formula, case, method, remark, E_seg relative to a substitutional site in bulk W (negative if bound) [eV]
Ru solute at the Σ5(310)[001] STGB in bcc W, "segregation site: most compressed W, boundary area per solute atom = 0.79 nm²", DFT-r2SCAN, this method missed its lab check, -0.16